DFT results

FePt$_{2}$Ag (space group #123); r²SCAN; DOS within ~0.2 eV of E$_{F}$ 0.554 states/eV per atom; mean Fermi velocity ⟨v$_{F}$⟩ 5.736 10⁵ m/s; spin polarisation of the electronic states near the Fermi level -49.81 %; maximum atom-resolved spin moment 3.454 Bohr magnetons
Tl$_{2}$Cu$_{2}$ZrSe$_{4}$ (space group #12), biaxially strained by -1% in the (001) plane; HSE; computed VBM–CBM gap 0.87 eV
PtNi$_{2}$In$_{4}$ (space group #166), under uniaxial strain of +3% in the [0001] direction; LDA (VWN); DOS within ~0.2 eV of E$_{F}$ 0.523 states/eV per atom
CaTl$_{2}$As$_{2}$ (space group #194); PET-OMat-S (machine-learned potential); B$_{0}$ 35 GPa
ordered Mg$_{0.4}$Cd$_{0.4}$Zn$_{0.2}$Se (space group #44); GGA-PBEsol (remark: without LO-TO splitting); ω$_{max}$(Γ) 323 cm⁻¹
Mg$_{3}$IrO$_{6}$ (space group #148); r²SCAN; a 8.577 Å; lattice constant c 10.14 Å; density ρ 5.571 g cm⁻³; ⟨d$_{NN}$⟩ 1.958 Å; distance from magnesium to the closest atom in its first coordination shell 2.011 Å; d$_{max}$ from Mg to its first coordination shell 2.182 Å
Mg$_{2}$NiCu (space group #225); HSE; computed VBM–CBM gap 0.00 eV
Mn$_{2}$Ag (space group #139); r²SCAN+rVV10 (remark: not the ground state); computed VBM–CBM gap 0.00 eV
CsCl-type strontium monosulfide; AFQMC; cohesive energy E$_{c}$ 4.511 eV/atom; vs experiment: SrS (Fm-3m): cohesive energy 212 kcal/mol (0 K)
C$_{8}$H$_{6}$S$_{2}$ (space group #14); HSE06+D3(BJ) (remark: without LO-TO splitting); ω$_{max}$(Γ) 3267 cm⁻¹
PuPt$_{3}$ (space group #123); PBEsol+SOC (remark: not the ground state); DOS within ~0.4 eV of E$_{F}$ 1.788 states/eV per atom; maximum atom-resolved spin moment 4.017 Bohr magnetons; largest single-atom μ$_{orb}$ (magnitude) 3.691 Bohr magnetons
C8H6F4 (space group P-1); r²SCAN+D3(BJ); density ρ 1.784 g cm⁻³; ⟨d$_{NN}$⟩ 1.214 Å; a 4.168 Å; cell parameter along the b axis 6.017 Å; lattice constant c 7.134 Å; mean first-shell distance at the F site 1.381 Å